DFT results

| crystal | space group | system | functional | density of states within about 0.2 eV of the Fermi level [states/eV per atom] | energy relative to the unstrained cell [meV/atom] | mean in-plane stress, positive in tension [GPa] |
|---|---|---|---|---|---|---|
| PtPdSi2 | Pmc21 | +2% biaxial strain in the (001) plane | PBEsol | 0.256 | 10.60 | 5.665 |